First-principles data

formula; space group; system; method; remark; result
IrSi; #62; Pd on the Ir site, rich limits from the elemental reference phases or the onset of spontaneous vacancy formation, neglecting secondary compound phases; PBEsol on r2SCAN geometries; not checked against measurements; "solution energy (Ir-rich, Pd from bulk Pd) -0.17 eV; solution energy (Si-rich, Pd from bulk Pd) -1.62 eV"
an extra Co atom in amorphous SiO2 of low density; -; charge 0, mean over cells' lowest sites; r²SCAN; "not checked against measurements; the glass is a bond-switching model"; "solution energy (against bulk Co) 3.42 eV; solution energy (against a free Co atom) -1.21 eV"
TiSi2; #70; Be on the Ti site, rich limits from the elemental reference phases or the onset of spontaneous vacancy formation, neglecting secondary compound phases; RPBE on r2SCAN geometries; not checked against measurements; "solution energy (Ti-rich, Be from bulk Be) 3.66 eV; solution energy (Si-rich, Be from bulk Be) 2.11 eV"
MoP; P-6m2; Os on P's site, rich limits set by the pure elements or spontaneous vacancies, ignoring other compounds; PBEsol on r2SCAN geometries; not checked against measurements; "solution energy (Mo-rich, Os from bulk Os) 3.75 eV; solution energy (P-rich, Os from bulk Os) 5.28 eV"
amorphous LaAlO3; -; one Ar atom, at one cell's lowest site, centred 2.52 Å from the nearest atom of the undisturbed glass, closest contact Ar to O 2.73 Å; PBE0-D3(BJ) on r2SCAN+rVV10 geometries; "not checked against measurements; a learned potential made the glass"; solution energy (from the free gas, negative if bound) 0.80 eV
CoSi2; Fm-3m; interstitial Sb; r²SCAN; "not checked against measurements; a lower, disordered structure isn't counted; it pushes an atom of Co off its site"; solution energy (against bulk Sb) 3.81 eV
TiAl3; #139; one P atom captured by the Ti monovacancy, P coordinated by 3 Ti and 9 Al, one Al displaced from its site onto the Ti sublattice, vacancy formation energy included, P referenced to P2 gas and removed Ti to elemental Ti; PBEsol on rescaled r2SCAN geometries; not checked against measurements; "solution energy (without zero-point energy) 0.39 eV; solution energy (with zero-point energy from r2SCAN) 0.41 eV"
extra cobalt atom in sp² amorphous BN; -; defect charge -1, E_F at mid-gap, mean over cells (lowest-energy site in each); PBEsol on r2SCAN geometries; "not checked against measurements; the glass is a bond-switching model; the guest binds to a flaw of the glass in some cells; the glass settled further in some cells"; "solution energy (against bulk Co) 1.49 eV; solution energy (against a free Co atom) -4.33 eV"
Ta; #229; N at a vacancy trap site, N adjacent to 6 Ta, relative to the vacancy-free host and N2 gas; r²SCAN; not checked against measurements; "solution energy (without zero-point energy) -0.18 eV; solution energy (with zero-point energy) -0.16 eV"
Ru2Al3; #139; Ti on the Ru site; PBEsol on r2SCAN geometries; not checked against measurements; solution energy (against bulk Ti and bulk Ru) 0.87 eV
PtAl2; #225; P interstitial defect, most stable, P-for-Pt kick-out, P surrounded by 8 Al, host Pt relaxed off lattice sites, reservoir P2(g); RPBE on rescaled r2SCAN geometries; "not checked against measurements; the lowest interstitial has a host atom off its site, which may take a high barrier to reach; in the undisturbed crystal it would dissolve less, bind to vacancies much more strongly and perhaps move faster"; "solution energy (without zero-point energy) -0.47 eV; solution energy (with zero-point energy from r2SCAN) -0.46 eV"
GeS2 in the amorphous state; -; one Ne atom, deepest energy well in a single cell, centered 3.33 Å from the closest atom of the undisturbed matrix, with a closest contact of 3.34 Å between Ne and S; PBE0-D3(BJ) on r2SCAN+rVV10 geometries; "not checked against measurements; a learned potential made the glass"; solution energy (from the free gas, negative if bound) -0.08 eV